Hf₃S₃TeSe₂ [C2/m, monoclinic]
functional: DFT-LDA
remark: doubtful: it includes the strain energy of another functional's geometry
energy of mixing from HfSSe and HfSTe in the P-3m1 structure: 6.503 meV/atom